Q: What does PET-OMat-S (machine-learned potential) give for rhombohedral Al7P6Sb [#160]?
A: The energy of formation is -0.52 eV/atom.

Task: estimate the r2SCAN+D3(BJ)-ATM result for monoclinic CaMg5AlGa [#15].
Answer: volume 23.0 Å³/atom

Q: What does PET-MAD-S 1.6 (machine-learned potential) give for rhombohedral K3RbZnP2 [#160]?
A: The elastic constant C44 is 4.32 GPa, the Poisson's ratio (Hill average) is 0.314, the longitudinal speed of sound in a polycrystal is 3.590 km/s, the transverse speed of sound in a polycrystal is 1.869 km/s and the elastic Debye temperature is 190.0 K.

Task: estimate the vdW-DF-C09 result for monoclinic TiPtS4 [#10] (remark: doubtful).
Answer: mean electron mass 0.46 m_e

Q: What does r2SCAN+rVV10 give for In4NAs3 [P3m1] (+3% uniaxial strain along [0001], other dimensions held)?
A: The calculated band gap is 0.00 eV.

Q: What does LDA give for tetragonal UCoGa5 [#123] (biaxially strained by +1% in the (001) plane)?
A: The density of states within about 0.2 eV of the Fermi level is 0.610 states/eV per atom, the energy relative to the unstrained cell is 2.292 meV/atom and the mean in-plane stress, positive in tension is 2.312 GPa.

Q: What does RPA@r2SCAN give for rhombohedral YRu [#166]?
A: The energy relative to the CsCl type structure is 299.1 meV/atom.

Q: What does N12-SX give for orthorhombic Mg3STe2 [#44]?
A: The calculated band gap is 3.07 eV.

Task: estimate the rVV10 result for MnTaSe3 [P21/m].
Answer: volume 21.3 Å³/atom

Task: estimate the LDA result for orthorhombic Cu6GaSb [#25] (under an applied pressure of 15 GPa).
Answer: volume 11.8 Å³/atom

Task: estimate the PBEsol result for triclinic WNb2 [#2] (in the unit cell of WMo2).
Answer: density of states within about 0.2 eV of the Fermi level 0.792 states/eV per atom

Task: estimate the HSE06+D3(BJ) result for monoclinic C22H14N2 [#14] (under an applied pressure of 3 GPa).
Answer: calculated band gap 2.66 eV